Calculated properties

At the ωB97M-V//ωB97X-D3(BJ) level, the gas-phase dissociation PtBr(CO)⁺ → PtBr⁺ + CO (remark: not checked against measurements) shows a dissociation energy at 0 K of 2.03 eV.
According to PBEsol, polar orthorhombic (Pca21) ZrO2 with Si on 6.25% of the cation sites (clamped to the polar phase's (001) plane at -2% biaxial strain, in its own lowest orientation, one quasi-random Zr30Si2O64 cell) (remark: not checked against measurements) has a shortest edge of the pseudocubic cell of 4.938 Å, a middle edge of the pseudocubic cell of 5.107 Å and a longest edge of the pseudocubic cell of 5.184 Å.